{"compound": "amorphous SiO2 with 4.1 OH per nm²", "system": "MoO2Cl2 adsorbed on a full inhibitor layer of dichlorodimethylsilane (bound by SiMe2Cl2 + H* → SiC2H6Cl* + HCl; 2.8 per nm²), less one molecule per cell,, 1.45 nm² cell", "method": "transition-state theory on HSE06-D3(BJ)//r2SCAN+rVV10", "remark": "not checked against measurements; one patch of a glass that a learned potential made; the slab has a lower form; with estimated vibrations", "Arrhenius parameter E_a of molecular desorption at 400 °C [eV]": 0.80, "log10[k_des,mol (s⁻¹)] at 250 °C": 9.9, "log10[k_des,mol (s⁻¹)] at 400 °C": 11.6, "log10[k_des,mol (s⁻¹)] at 550 °C": 12.7}